Calculated properties

PBEsol+SOC predicts that Sn2Si2Ge (space group R3m) (uniaxial ε_[0001] = -2.4%, ε_⊥ = 0) has an average DOS within approximately ±0.2 eV of the Fermi level of 0.053 states/eV per atom. HSE predicts that Mg4LiAg2 (space group R-3m) (keeping the Mg4PdAg2 lattice) has an average DOS within approximately ±0.2 eV of the Fermi level of 0.316 states/eV per atom. WC gives HgNi (space group Pm-3m) (-2.25% biaxial strain in the (001) plane) an average DOS within approximately ±0.2 eV of the Fermi level of 0.603 states/eV per atom, an avg. Fermi velocity v_F of 5.312 10⁵ m/s, a strain energy of 3.749 meV atom⁻¹ and a mean in-plane stress (negative in compression) of -1.870 GPa. TPSS gives CaCdGe (space group P4/nmm) an average DOS within approximately ±0.2 eV of the Fermi level of 0.214 states/eV per atom.